r2SCAN+rVV10 predicts that the reaction SiH4(g) → SiH3* + H* (dissociative adsorption) at the two atoms of one dimer (bare Si and bare Si) on clean strained Si(001)-(2×1), ε$_∥$ = −1.5% (2.29 nm² surface cell) has a ZPE contribution to the surface reaction barrier E$_a$, referenced to the adsorbed reactant of -0.02 eV, a ZPE correction to the apparent activation barrier, measured from the separated reactants of 0.02 eV, a zero-point energy correction to the adsorption energy before reaction of 0.04 eV and a ΔZPE of reaction (separated reactants → product) of 0.06 eV. DFT-PBEsol predicts that the band of the O-H stretch of hydrogen-bonded OH bonded to Si (3 modes per cell) at the reacting site before the step O-H* + SiMe3(NMe2) → O-SiMe3* + HNMe2 on 4H-SiC(0001) with one Si–OH bond at every outermost Si atom (cell area 1.0 nm²) (remark: an idealized termination) has an intensity-weighted average harmonic wavenumber of 3466 cm-1. DFT-r2SCAN predicts that an In atom (bonded to 6 O; to 5 O without the defect; 3.53 Å from the defect) at interstitial H (charge +1; as a hydroxyl; nearest metals Zn at 2.5 Å, Ga at 2.5 Å, In at 2.6 Å, In at 2.8 Å and In at 2.9 Å) in amorphous indium gallium zinc oxide with an atomic ratio of In:Ga:Zn = 3:1:2 (remark: not checked against measurements; a learned potential made the glass; without the cell's charged background, about 0.2 eV higher per unit of positive charge; with the core hole its sign may differ) has an initial-state ΔBE(In 1s) vs. the In mean in the defect-free film of 0.45 eV and an initial-state In 1s core-level binding energy shift relative to the same atom in the defect-free structure of -0.33 eV. RPBE on r2SCAN geometries gives Cu-site Rh in amorphous Cu$_{50}$Ta$_{50}$ (arithmetic mean over sites) (remark: not checked against measurements; a learned potential made the glass; only 2 sites gave a value; sites were chosen for an easy hop of the host's atom) an impurity–vacancy binding energy with a neighboring V_Cu (positive values mean attraction) of 0.03 eV and an activation barrier for a jump into an adjacent vacant Cu site of 0.67 eV. a mean-field microkinetic model on RPBE//rev-vdW-DF2 (worse than guessing on published processes) predicts that thermal atomic layer deposition of iridium on the Ir(111) surface from CpIr(η4-C4H6) followed by (CH$_3$)$_3$CNH$_2$ (doses: 10 Pa for 2 s then 100 Pa for 10 s, with 5 s purges) (remark: this model missed its lab check; the model has no sink for the precursor's carbon, so any that stays limits growth; no growth of Ir, with solid C favoured; that may be false, as this functional puts deposition too far uphill) has a net Ir atom uptake per ALD cycle at 300 °C of 0.00 atoms/nm² and a net Ir atom uptake per ALD cycle at 400 °C of 0.00 atoms/nm². r2SCAN+rVV10 predicts that the reaction 1/2 H2(g) → H(surface) on H/Cu(111) with 1.5 H atoms nm⁻² adsorbed on the originally clean surface (0.66 nm² surface cell) (remark: this method missed its lab check) has a mean energy change of the reaction on going from zero to this coverage of -0.37 eV. r2SCAN+rVV10 gives the etch step *WCl5 + *Cl → WCl6(g) (the W is an adatom, and takes Cl from the terrace) on W(110) whose terrace holds 5.3 Cl atoms per nm² (1.13 nm² surface cell) a transition-state Bader charge of the reacting Cl atom of -0.59 e. TASK gives a regular C-C bond with added 2 F near the interface of SiO2 on the polar faces of 4H-SiC (model 4) (1.1 Å inside 4H-SiC from interface 1, SiO$_2$/4H-SiC on the (0001) Si face) (remark: one site in one model; the passivant doesn't stay bonded at the defect; the defect moves or rebonds away from this site; the same calculation in HSE06 missed its lab check) an E$_t$ − E$_v$ (+1/0), 4H-SiC of 0.42 eV and an E$_t$ − E$_v$ (0/-2), 4H-SiC of 1.25 eV.